DFT results

1. WPd3Se5 [#146]: DFT (PBEsol) lowest optical phonon at the zone centre (negative if imaginary) 56.43 cm⁻¹
2. MgScS2 [R-3m]: HISS lowest optical phonon at the zone centre (negative if imaginary) 205.5 cm⁻¹
3. CdZn2In2O6 [R3m], -1.5% biaxial strain in the (11-20) plane: r2SCAN meta-GGA lowest optical phonon at the zone centre (negative if imaginary) 39.47 cm⁻¹
4. Sc2O2Te [#164]: MACE-MPA-0 (machine-learned potential) lowest optical phonon at the zone centre (negative if imaginary) 96.86 cm⁻¹
5. Tl2BiOF5 [I4mm]: r2SCAN meta-GGA lowest optical phonon at the zone centre (negative if imaginary) -36.73 cm⁻¹, mean electronic relative permittivity 3.015, long-wavelength refractive index (mean over directions) 1.736
6. Sr3GaPO3 [P63/mmc]: r2SCAN+D4 lowest optical phonon at the zone centre (negative if imaginary) -160.0 cm⁻¹
7. Ba2Zn2AsSbF2 [P4mm], -0.5% uniaxial strain along [100]: PET-MAD-S 1.6 (machine-learned potential) lowest optical phonon at the zone centre (negative if imaginary) 63.83 cm⁻¹
8. HfZrSe3Te [P3m1], -1% biaxial strain in the (0001) plane: r2SCAN+rVV10 lowest optical phonon at the zone centre (negative if imaginary) 22.93 cm⁻¹